DFT results

Compound & Space group & Method & Mass density [g cm⁻³] & ⟨d$_{NN}$⟩ [angstrom] \\
\hline
YTaBi$_2$O$_8$ & Cmm2 & r2SCAN & 7.962 & 2.053 \\